Simulation summary

* TaMnIrRh (Pmmm): DFT-PBEsol density 15.74 g/cm³, mean distance to the nearest neighbour 2.691 Å, mean distance from Ir to its 12 nearest neighbours 2.706 Å, mean distance from Rh to its 12 nearest neighbours 2.706 Å
* Mg6AlSn (Amm2): DFT-r2SCAN density 2.792 g/cm³, mean distance to the nearest neighbour 3.083 Å